{"compound": "Zr4Au4AlGa3", "space_group": "P-43m", "system": "+3% uniaxial strain along [001]", "method": "WC", "calculated band gap [eV]": 0.41}
{"compound": "Co2AgNi5", "space_group": "P2", "method": "WC", "calculated band gap [eV]": 0.00}
{"compound": "ZrTaSi", "space_group": "P-62m", "method": "SevenNet-l3i5 (machine-learned potential)", "remark": "without LO-TO splitting", "maximum zone-center phonon frequency (no LO-TO splitting) [cm⁻¹]": 411}
{"compound": "La3Al15Zr5O37", "space_group": "Cc", "system": "on the lattice of La3Al15Ti5O37", "method": "GGA-PBEsol", "remark": "doubtful: the cell isn't fully relaxed; without LO-TO splitting", "maximum zone-center phonon frequency (no LO-TO splitting) [cm⁻¹]": 969}